TiPt2S2Se4 (space group P3m1), at 0.5 GPa by MS-PBEl => density of states N(E) averaged over approximately E_F ± 0.2 eV 0.213 states/eV per atom
ZrTi7Au2Ag2 (space group I4mm), biaxial ε_∥ = +0.75%, (001) plane by PBEsol+DMFT => maximum long-time d-shell magnetic moment in the paramagnetic phase 0.101 Bohr magnetons, instantaneous d-shell moment (maximum over sites) 1.678 Bohr magnetons, quasiparticle mass renormalization 1.149